We ran r2SCAN meta-GGA on HfNb₅C₆ [C2/m] and found that its K0 is 301 GPa.